At the r2SCAN on HSE06 geometries level, the Ca–S complex (Ca_Ga–S_N) in wurtzite gallium mononitride [P63mc] (charge +1, spin 1/2, about Cs symmetry, nucleus: Ga with 4 N at 1.90 to 2.02 Å, 2.02 Å from the atom with the most spin) shows a nuclear quadrupole coupling constant (NQCC) of gallium-69 of 29.4 MHz and a net spin within the atom's Voronoi cell of -0.006 electrons.
According to r2SCAN on HSE06 geometries, the Ca–In complex (Ca_Ga–In_Ga) in beta-gallium sesquioxide (charge +1, spin 1, on the Ga site with 6 O at a mean 2.00 Å and the Ga site with 6 O at a mean 2.00 Å, about C1 symmetry, nucleus: Ga with 6 O at 1.93 to 2.07 Å, 5.26 Å from the atom with the most spin) has a nuclear quadrupole coupling constant (NQCC) of gallium-69 of 13.7 MHz and a net spin within the atom's Voronoi cell of -0.006 electrons.